Computed values

## substrate-free HfO2 film 2 cation layers thick, cut parallel to the (001) plane of the antipolar Pbca crystal, indexed with a = 10.0 Å, b = 5.2 Å, c = 5.0 Å, no adsorbates
r²SCAN+rVV10 results
remark: not checked against measurements; the film left that phase as it relaxed, and what it became depends on the search
mean cation–O bond length for 2-coordinate O at the surface: 2.00 angstrom
mean Bader charge qB of μ_2-O at the surface: -1.27 e
mean cation–O bond length for 3-coordinate O at the surface: 2.07 angstrom
mean Bader charge qB of μ_3-O at the surface: -1.30 e

## a free-standing (001) film of 6 cation layers cut from polar orthorhombic (Pca21) Hf0.5Zr0.5O2, polar axis c, Hf and Zr in alternate planes, 1×2 cell, with 3 × (OH⁻ added on the positive face and H⁺ added on the negative face) per 53 Å² cell
r²SCAN+rVV10 results
remark: not checked against measurements
mean bond length of oxygen with 2 cation neighbours on the negatively polarised face: 2.00 angstrom
average net Bader charge of O with 2 cation neighbors at the P− surface: -1.27 e
mean bond length of oxygen with 3 cation neighbours on the negatively polarised face: 2.15 angstrom
average net Bader charge of O with 3 cation neighbors at the P− surface: -1.33 e
mean bond length of oxygen with 4 cation neighbours on the negatively polarised face: 2.18 angstrom
average net Bader charge of O with 4 cation neighbors at the P− surface: -1.34 e

## a free-standing (112) film of 12 cation layers cut from tetragonal (P42/nmc) ZrO2, indexed on a 3.6 × 3.6 × 5.2 Å cell, bare
r²SCAN+rVV10 results
remark: not checked against measurements
mean cation–O bond length for 2-coordinate O at the surface: 2.04 angstrom
mean Bader charge qB of μ_2-O at the surface: -1.26 e
mean cation–O bond length for 3-coordinate O at the surface: 2.13 angstrom
mean Bader charge qB of μ_3-O at the surface: -1.32 e